First-principles data

Calculations on Ag2Cs2TeS in Pmma, no. 51 with DD-RSH-CAM yield a theoretical band gap by DD-RSH-CAM of 2.32 eV.
With DD-RSH-CAM, we obtain for Ca2Y2HfSi3O13 in P-1 a theoretical band gap by DD-RSH-CAM of 8.58 eV.
With DD-RSH-CAM, we obtain for Li4Cs2Se2S in I4/mmm, no. 139 a theoretical band gap by DD-RSH-CAM of 4.38 eV.
With DD-RSH-CAM, we obtain for Li6Nb5WOF35 in P1 a theoretical band gap by DD-RSH-CAM of 9.28 eV.